| Crystal | Case | Theory | Remark | Result |
|---|---|---|---|---|
| a-Al<sub>2</sub>O<sub>3</sub> slab with 7.2 surface OH per nm² | reaction O-H* + WF6 → O-WF5* + HF, surface cell area 1.11 nm², p = 10 Pa | transition-state theory on rev-vdW-DF2//r2SCAN+rVV10 | this method missed its lab check on sticking probabilities; a higher saddle may lie on the way; includes a surface proton's move; one patch of a glass that a learned potential made; other bonds change too; the slab has a lower form | Arrhenius activation energy at 250 °C, relative to the adsorbed state 0.91 eV; base-10 logarithm of the unimolecular rate constant from the adsorbed state in s⁻¹ at 250 °C 5.2 |
| clean ruthenium (0001) surface | reaction C6H17N2Si* + NH3 → SiMe2(NMe2)2 + NH2* at a full inhibitor layer of bis(dimethylamino)dimethylsilane (bound by SiMe2(NMe2)2 → SiC6H17N2* + ½ H2; 1.9 per nm²), surface cell area 1.57 nm², p = 10 Pa | transition-state theory on r2SCAN+rVV10 | this method missed its lab check on layers' densities and losses; the reference surface relaxed to a lower form | Arrhenius activation energy at 250 °C, relative to the adsorbed state 0.97 eV; log10 A (s⁻¹), reaction from the adsorbed state, 250 °C 13.0; base-10 logarithm of the unimolecular rate constant from the adsorbed state in s⁻¹ at 250 °C 3.7; base-10 logarithm of the reverse rate coefficient in s⁻¹ at 250 °C 4.7; Arrhenius activation energy for product desorption into the gas phase at 250 °C 1.15 eV; log10 of the prefactor of desorption of the gaseous product in s⁻¹ at 250 °C 21.3 |
| amorphous WO3 with 4.1 OH per nm² (a model of tungsten's native oxide) | reaction O-H* + Ru(tmm)(CO)3 → O-Ru(CO)3(tmm·H)* (Ru(tmm)(CO)3 = tricarbonyl(trimethylenemethane)ruthenium) at a full inhibitor layer of (dimethylamino)trimethylsilane (bound by SiMe3(NMe2) + H* → SiC3H9* + C2H7N; 2.7 per nm²), 1.46 nm² cell, gas at 10 Pa | transition-state theory on ωB97M-V//r2SCAN+rVV10 | not checked against measurements; a higher saddle may lie on the way; one patch of a glass that a learned potential made; with estimated vibrations | Arrhenius activation energy at 250 °C, relative to the adsorbed state 2.68 eV; base-10 logarithm of the unimolecular rate constant from the adsorbed state in s⁻¹ at 250 °C -12.9; base-10 logarithm of the reverse rate coefficient in s⁻¹ at 250 °C 11.7; log10 of the forward rate per site in s⁻¹ at 250 °C, ignoring the reverse reaction -22.4 |
| OH- and NH-terminated β-Si<sub>3</sub>N<sub>4</sub>(0001) (6.0 OH/nm², 6.0 NH/nm²) | reaction O-H* + RuCp2 → O-Ru(C5H5)* + CpH (RuCp2 = bis(cyclopentadienyl)ruthenium), surface cell area 1.50 nm², p = 10 Pa | transition-state theory on HSE06-D3(BJ)//r2SCAN+rVV10 | r2SCAN+rVV10 missed its lab check on sticking probabilities; the slab has a lower form | Arrhenius activation energy at 250 °C, relative to the adsorbed state 1.97 eV; base-10 logarithm of the unimolecular rate constant from the adsorbed state in s⁻¹ at 250 °C -6.4; base-10 logarithm of the reverse rate coefficient in s⁻¹ at 250 °C 7.9; decadic logarithm of the reaction probability per incident molecule at 250 °C -19.1 |
| methylated amorphous SiO2 (a model of SiOCH), with 2.8 Si-CH3 and 1.4 OH per nm² | reaction OH* + aniline → NHPh* + H2O, 1.45 nm² cell, gas at 10 Pa | transition-state theory on rev-vdW-DF2//r2SCAN+rVV10 | this method missed its lab check on sticking probabilities; one patch of a glass that a learned potential made; the slab may have a lower form; with estimated vibrations | Arrhenius activation energy at 250 °C, relative to the adsorbed state 1.66 eV; base-10 logarithm of the unimolecular rate constant from the adsorbed state in s⁻¹ at 250 °C -4.2; base-10 logarithm of the reverse rate coefficient in s⁻¹ at 250 °C 3.4; decadic logarithm of the reaction probability per incident molecule at 250 °C -14.1 |
| clean tungsten (110) surface | reaction Mo(cht)(CO)3 → C10H7MoO3* + H* (by C-H scission; Mo(cht)(CO)3 = tricarbonyl(cycloheptatriene)molybdenum) at a full inhibitor layer of aniline (bound by aniline → C6H6N* + ½ H2; 2.0 per nm²), surface cell area 1.48 nm², p = 10 Pa | transition-state theory on r2SCAN+rVV10 | not checked against measurements; with estimated vibrations | Arrhenius activation energy at 250 °C, relative to the adsorbed state 0.16 eV; log10 A (s⁻¹), reaction from the adsorbed state, 250 °C 13.1; base-10 logarithm of the unimolecular rate constant from the adsorbed state in s⁻¹ at 250 °C 11.5; base-10 logarithm of the reverse rate coefficient in s⁻¹ at 250 °C 6.9; decadic logarithm of the reaction probability per incident molecule at 250 °C 0.0 |
| bare Mo(110) | reaction [CH3S]* + MoCl5 → Cl* + [CH3S]MoCl4 at a full inhibitor layer of methanethiol (bound by MeSH → CH3S* + ½ H2; 7.8 per nm²), 1.54 nm² cell, gas at 10 Pa | transition-state theory on optB88-vdW//r2SCAN+rVV10 | not checked against measurements; each molecule is taken to wait as the bound ion; from a constrained structure, not a true saddle; the adsorbed precursor is ionized, so this holds only at about one per cell; with estimated vibrations | Arrhenius activation energy at 400 °C, relative to the adsorbed state 2.14 eV; base-10 logarithm of the unimolecular rate constant from the adsorbed state in s⁻¹ at 400 °C -4.1 |
| a-HfO<sub>2</sub> slab with 6.7 surface OH per nm² | reaction OH* + Hacac → acac* + H2O (Hacac = acetylacetone (enol)), surface cell area 1.19 nm², p = 10 Pa | transition-state theory on HSE06-D3(BJ)//r2SCAN+rVV10 | r2SCAN+rVV10 missed its lab check on sticking probabilities; one patch of a glass that a learned potential made | Arrhenius activation energy at 250 °C, relative to the adsorbed state 0.38 eV; base-10 logarithm of the unimolecular rate constant from the adsorbed state in s⁻¹ at 250 °C 9.1; base-10 logarithm of the reverse rate coefficient in s⁻¹ at 250 °C 11.1; decadic logarithm of the reaction probability per incident molecule at 250 °C 0.0 |
| clean copper (111) surface | reaction HfCpCl3 → Hf(C5H5)Cl2* + Cl* (HfCpCl3 = trichloro(cyclopentadienyl)hafnium) at a full inhibitor layer of aniline (bound by aniline → C6H6N* + ½ H2; 5.4 per nm²), less one molecule per cell,, surface cell area 1.48 nm², p = 10 Pa | transition-state theory on optB88-vdW//r2SCAN+rVV10 | not checked against measurements; with estimated vibrations | Arrhenius activation energy at 250 °C, relative to the adsorbed state 2.11 eV; base-10 logarithm of the unimolecular rate constant from the adsorbed state in s⁻¹ at 250 °C -7.7; base-10 logarithm of the reverse rate coefficient in s⁻¹ at 250 °C -0.7; log10 of the forward rate per site in s⁻¹ at 250 °C, ignoring the reverse reaction -15.4 |